DFT results

C13H18ClNO2 in P-1 by r2SCAN+rVV10 => field gradient Vzz (N) 2.95 ×10²¹ V/m², field gradient's asymmetry (N) 0.56, quadrupole coupling size (N) 1.46 MHz, highest NQR line (N) 1.30 MHz, field gradient Vzz (Cl) 34.6 ×10²¹ V/m², field gradient's asymmetry (Cl) 0.13
triclinic CrLa₆Ge₂Se₁₄ in #1 by r2SCAN+rVV10 => shear modulus 28.7 GPa, Young's modulus 73.8 GPa, Poisson ratio 0.28, density 5.84 g/cm³, hydrostatic bulk modulus 56.9 GPa, universal anisotropy index 0.11
tetragonal Au₃CoSc₄ in #123 by r2SCAN => states at the Fermi level 0.53 per eV per atom
monoclinic (NH₄)₂C₄O₄ in #12 by r2SCAN+rVV10 shifted to the HSE06 gap => refractive index at 589 nm (at 34° from c) 1.44, refractive index at 589 nm (along b) 1.68, refractive index at 589 nm (at 14° from a) 1.85
cubic Co₄CaSb₁₂ in #204 by r2SCAN => calculated band gap 0.00 eV
triclinic Co₃Cs₄F₁₀ in #2 by r2SCAN+U => magnetic moment 0.00 μB/atom
YSc2ZrN4 in P2/m by r2SCAN => mean Bader charge (Y) 1.88 e, mean Bader charge (Sc) 1.84 e, mean Bader charge (Zr) 2.15 e, mean Bader charge (N) -1.93 e
Y4PtSe2S in P2/m by r2SCAN => states at the Fermi level per eV per atom of its element (Y 4d) 0.75, states at the Fermi level per eV per atom of its element (Pt 5d) 0.11, states at the Fermi level per eV per atom of its element (Se 4p) 0.093, states at the Fermi level per eV per atom of its element (S 3p) 0.049